DFT results

PET-MAD-S 1.6+D3(BJ) (machine-learned potential) predicts that Cd2CsHg2K3Sb4 [P2/m] (superlattice period 2 + 2) has a bulk modulus K of 25 GPa.